Calculated properties

HSE06 on r2SCAN geometries run on indium monophosphide (InP) (F-43m), P vacancy in the core of a perfect screw dislocation, Burgers vector 1/2⟨110⟩, line along ⟨110⟩, core structure: glide set, reconstructed with a double period, one defect per 16.7 Å of line (remark: the same calculation in r2SCAN missed its lab check in Si; may include the metastable core's own relaxation) finished: binding energy to the dislocation (positive if they attract, charge +1) = 1.61 eV, binding energy to the dislocation (positive if they attract, charge -1) = 1.88 eV
HSE06 on r2SCAN geometries run on carborundum (SiC) (P6₃mc), nitrogen interstitial at the 90-degree C-core basal-plane Shockley partial, 4H polytype, Burgers vector 1/3⟨1-100⟩, line along ⟨11-20⟩, glide plane (0001), core structure: glide set, with the single-period reconstruction, one defect per 12.3 Å of line (remark: the same calculation in r2SCAN missed its lab check in Si; the core shifts or is rebuilt, so it depends on the defects' spacing) finished: binding energy to the dislocation (positive if they attract, Fermi level 0.51 eV above the valence band) = 6.41 eV, binding energy to the dislocation (positive if they attract, Fermi level 2.61 eV above the valence band) = 5.15 eV
dielectric-dependent r2SCAN hybrid on r2SCAN geometries run on gallium monoarsenide (GaAs) (F-43m), O interstitial at the perfect screw (0°) dislocation, Burgers vector 1/2⟨110⟩, line along ⟨110⟩, core structure: glide set, reconstructed with a double period, one defect per 16.0 Å of line (remark: the same calculation in r2SCAN missed its lab check in Si) finished: binding energy to the dislocation (positive if they attract, charge 0) = 2.27 eV
r2SCAN run on elemental silicon (Si) (Fd-3m), Ge_Si at a 60-degree perfect dislocation, Burgers vector 1/2⟨110⟩, line along ⟨110⟩, glide plane (111), core structure: glide set, with a 5/7 ring and its core atoms paired along the line, one defect per 15.4 Å of line (remark: this method missed its lab check) finished: binding energy to the dislocation (positive if they attract, Fermi level 0.21 eV above the valence band) = 0.16 eV, binding energy to the dislocation (positive if they attract, Fermi level 0.34 eV above the valence band) = 0.16 eV